compound	symmetry	system	functional	density of states within about 0.2 eV of the Fermi energy [states/eV per atom]
Ag3SF2	Immm	(010) surface, 4.9 Å film	MS-B86bl	0.245
Sc₃RhGa₂	P4/mmm	(110) facet, film thickness 4.6 Å	PBEsol	1.061